DFT results

When the initial uptake of bis(ethylcyclopentadienyl)ruthenium with no inhibitor on bare TiC(100) versus methylated amorphous SiO2 (a model of SiOCH), with 2.8 Si-CH3 and 1.4 OH per nm² (precursor at 10 Pa) is calculated with transition-state theory on optB88-vdW//r²SCAN+rVV10 (no better than guessing on published processes) (remark: r2SCAN+rVV10 missed its lab check on sticking probabilities; first steps on ideal surfaces, not a film's selectivity; one patch of a glass that a learned potential made; the limits are for a further step that takes 1 s or no time; the slab may have a lower form; this approach missed its lab check on selectivity; uptake on SiOCH may be too high), the lower bound of log10 of the TiC(100)-to-SiOCH uptake-rate ratio at 150 °C is 1.7, the lower bound of log10 of the TiC(100)-to-SiOCH uptake-rate ratio at 250 °C is 3.5, the lower bound of log10 of the TiC(100)-to-SiOCH uptake-rate ratio at 350 °C is 2.1, the upper estimate of the log10 relative uptake rate, TiC (100) versus SiOCH, at 150 °C is 13.6, the upper estimate of the log10 relative uptake rate, TiC (100) versus SiOCH, at 250 °C is 10.1 and the upper estimate of the log10 relative uptake rate, TiC (100) versus SiOCH, at 350 °C is 7.6.